Calculated properties

SiC (4H polytype, (0001) surface, each top Si singly H-terminated), etch step (*C)SiH3 + *Si-H → *C-*Si + SiH4(g), where the two that stay were already bonded before the step (SiH4 leaving, with a neighbour's H; once the site has reacted with 2 H2), 0.98 nm² cell by RPBE//r2SCAN+rVV10 (remark: r2SCAN+rVV10 missed its lab check on barriers; on the hexagonally stacked one of this polytype's two terraces) => forward barrier height ΔE‡ 0.96 eV, overall energy barrier (largest increase from any state to a subsequent one, including desorption) 0.96 eV
α-cristobalite SiO2(101) with 4.9 ≡Si-OH per nm² (one OH per surface Si bearing it), etch step (*O)3SiF + HF(g) + NH3(g) → (*O)2SiF2 + *OH + NH3(g) (HF breaking the Si-O back bond, with NH3 as the proton's relay), 1.63 nm² cell by ωB97M-V//r2SCAN+rVV10 with a CCSD(T) cluster correction (remark: r2SCAN+rVV10 missed its lab check on barriers) => reaction barrier with respect to the adsorbed reactant 1.10 eV, ETS relative to the separated reactants -0.26 eV, Ea,rev (from an intermediate) 0.42 eV